β-Ga2O3, Br-on-O substitution (BrO), O site in a shell of 3 Ga, mean radius 1.91 Å, charge states +3 and +2 with net moments of 0 μB and 1 μB respectively by HSE (remark: one charge is never the lowest (negative U); the host also self-traps holes; such barriers missed their lab check, and real ones can be far lower) -> height of the crossing point above the initial-state minimum in the configuration coordinate diagram, hole capture at q = +2 0.45 eV